| crystal | space group | functional | mean distance from Te to its 3 nearest neighbours [Å] |
|---|---|---|---|
| ordered Mo0.75W0.25TeSe | Pm | HSE06+D3 | 2.695 |